Simulation summary

When the initial uptake of methoxo(methyl)bis(methylcyclopentadienyl)hafnium after the inhibitor (dimethylamino)trimethylsilane (100 Pa; a full layer wherever it stays) on pair of bare Cu(111) and, as its reference, amorphous SiO2 with 4.1 OH/nm² (precursor supplied at 10 Pa) is calculated with transition-state theory on r²SCAN+rVV10 (no better than guessing on published processes) (remark: this method missed its lab check on sticking probabilities; first steps on ideal surfaces, not a film's selectivity; one patch of a glass that a learned potential made; the limits are for a further step that takes 1 s or no time; the reference surface relaxed to a lower form; the slab has a lower form; this approach missed its lab check on selectivity; uptake on Cu(111) may be too high; uptake on SiO2 is rough), the lower bound on the uptake rate on Cu(111) relative to that on SiO2 at 150 °C, as log10 is 33.4, the lower bound on the uptake rate on Cu(111) relative to that on SiO2 at 250 °C, as log10 is 27.0, the upper bound for the uptake rate on Cu(111) relative to that on SiO2, as log10, at 150 °C is 38.6 and the upper bound for the uptake rate on Cu(111) relative to that on SiO2, as log10, at 250 °C is 32.0.